Relaxed structures from a DFT study of a kink in the step along [011] on the (100) surface of Ir (Fm-3m); unreconstructed, from the vicinal (29 -5 3) surface with kinks 10.8 Å apart and terraces 9.8 Å wide

They can include metastable forms, forms that only their symmetry keeps from distorting, and reference structures, such as a clean host or a free molecule. Many lattices were held, and may come from another functional.

A slab (95 Ir atoms), relaxed in PBEsol:
95
Lattice="11.182 0 0 0.9866 9.7285 0 0 0 24.2" pbc="T T F"
Ir 4.538 8.634 6.203
Ir 1.962 9.26 6.319
Ir 9.564 0.169 6.439
Ir 6.948 0.829 6.543
Ir 4.295 1.434 6.654
Ir 1.654 2.096 6.777
Ir 10.206 2.747 6.902
Ir 7.578 3.384 7.02
Ir 4.946 4.004 7.131
Ir 2.296 4.658 7.257
Ir 10.841 5.304 7.385
Ir 8.21 5.946 7.507
Ir 5.572 6.626 7.566
Ir 2.927 7.225 7.632
Ir 11.487 7.878 7.77
Ir 8.873 8.53 7.897
Ir 6.29 9.175 8.029
Ir 2.639 0.139 8.258
Ir 11.182 0.788 8.394
Ir 8.565 1.422 8.506
Ir 5.93 2.062 8.622
Ir 3.297 2.719 8.748
Ir 0.668 3.36 8.87
Ir 9.211 4.006 8.998
Ir 6.572 4.649 9.1
Ir 3.951 5.283 9.209
Ir 1.31 5.927 9.346
Ir 9.854 6.577 9.48
Ir 7.223 7.215 9.603
Ir 4.596 7.851 9.754
Ir 1.965 8.49 9.89
Ir 10.519 9.134 10.028
Ir 6.91 0.052 10.153
Ir 4.287 0.708 10.291
Ir 1.653 1.355 10.423
Ir 10.204 2.006 10.559
Ir 7.581 2.638 10.69
Ir 4.954 3.282 10.808
Ir 2.313 3.928 10.941
Ir 10.848 4.569 11.076
Ir 8.211 5.212 11.194
Ir 5.58 5.854 11.309
Ir 2.949 6.495 11.427
Ir 11.501 7.136 11.551
Ir 8.862 7.792 11.697
Ir 6.232 8.437 11.828
Ir 3.609 9.077 11.957
Ir 0 0 12.1
Ir 8.559 0.651 12.243
Ir 5.937 1.291 12.372
Ir 3.306 1.936 12.503
Ir 0.668 2.593 12.649
Ir 9.22 3.233 12.773
Ir 6.589 3.875 12.891
Ir 3.958 4.516 13.006
Ir 1.32 5.159 13.124
Ir 9.855 5.801 13.259
Ir 7.215 6.446 13.392
Ir 4.588 7.091 13.51
Ir 1.965 7.723 13.641
Ir 10.515 8.374 13.777
Ir 7.881 9.021 13.909
Ir 5.259 9.676 14.047
Ir 1.649 0.594 14.172
Ir 10.204 1.239 14.31
Ir 7.573 1.877 14.446
Ir 4.946 2.513 14.597
Ir 2.314 3.151 14.72
Ir 10.859 3.802 14.854
Ir 8.218 4.445 14.991
Ir 5.596 5.08 15.1
Ir 2.957 5.722 15.202
Ir 11.501 6.369 15.33
Ir 8.872 7.009 15.452
Ir 6.239 7.666 15.578
Ir 3.603 8.306 15.694
Ir 0.987 8.941 15.806
Ir 9.53 9.59 15.942
Ir 5.879 0.554 16.171
Ir 3.296 1.198 16.303
Ir 0.681 1.85 16.43
Ir 9.241 2.503 16.568
Ir 6.596 3.102 16.634
Ir 3.959 3.782 16.693
Ir 1.328 4.425 16.815
Ir 9.872 5.071 16.943
Ir 7.222 5.725 17.069
Ir 4.59 6.344 17.18
Ir 1.963 6.981 17.298
Ir 10.515 7.633 17.423
Ir 7.874 8.294 17.546
Ir 5.221 8.899 17.657
Ir 2.605 9.559 17.761
Ir 10.207 0.469 17.881
Ir 7.631 1.095 17.997

A slab (72 Ir atoms), relaxed in PBEsol:
72
Lattice="11.182 0 0 0.9866 9.7285 0 0 0 21.2" pbc="T T F"
Ir 6.839 6.303 6.191
Ir 4.265 6.934 6.301
Ir 1.668 7.575 6.417
Ir 10.234 8.237 6.523
Ir 7.571 8.852 6.647
Ir 4.934 9.518 6.773
Ir 1.322 0.441 6.893
Ir 9.875 1.082 7.018
Ir 7.242 1.704 7.138
Ir 4.598 2.353 7.267
Ir 1.967 2.997 7.394
Ir 10.516 3.637 7.514
Ir 7.875 4.31 7.569
Ir 5.234 4.908 7.629
Ir 2.61 5.56 7.755
Ir 11.176 6.209 7.875
Ir 8.588 6.862 8.013
Ir 5.92 7.556 8.236
Ir 3.282 8.206 8.364
Ir 11.849 8.843 8.47
Ir 9.214 9.482 8.588
Ir 5.59 0.417 8.738
Ir 2.958 1.059 8.868
Ir 0.326 1.704 8.997
Ir 8.875 2.345 9.115
Ir 6.254 2.986 9.232
Ir 3.618 3.629 9.367
Ir 0.987 4.271 9.489
Ir 9.534 4.909 9.603
Ir 6.907 5.544 9.751
Ir 4.275 6.178 9.874
Ir 1.645 6.819 9.996
Ir 10.2 7.465 10.115
Ir 7.568 8.116 10.258
Ir 4.922 8.772 10.401
Ir 2.295 9.422 10.533
Ir 9.874 0.307 10.667
Ir 7.247 0.957 10.799
Ir 4.6 1.612 10.942
Ir 1.969 2.264 11.085
Ir 10.524 2.91 11.204
Ir 7.893 3.551 11.326
Ir 5.261 4.184 11.449
Ir 2.635 4.819 11.597
Ir 11.181 5.458 11.711
Ir 8.551 6.099 11.833
Ir 5.915 6.743 11.968
Ir 3.294 7.383 12.085
Ir 11.843 8.024 12.203
Ir 9.211 8.669 12.332
Ir 6.579 9.311 12.462
Ir 2.955 0.246 12.612
Ir 0.319 0.885 12.73
Ir 8.886 1.523 12.836
Ir 6.249 2.172 12.964
Ir 3.58 2.866 13.187
Ir 0.992 3.52 13.325
Ir 9.559 4.169 13.445
Ir 6.935 4.82 13.571
Ir 4.293 5.419 13.631
Ir 1.652 6.092 13.686
Ir 10.202 6.731 13.806
Ir 7.57 7.376 13.933
Ir 4.927 8.024 14.062
Ir 2.294 8.646 14.182
Ir 10.847 9.288 14.307
Ir 7.234 0.211 14.427
Ir 4.597 0.876 14.553
Ir 1.935 1.491 14.677
Ir 10.5 2.153 14.783
Ir 7.904 2.795 14.899
Ir 5.329 3.426 15.009
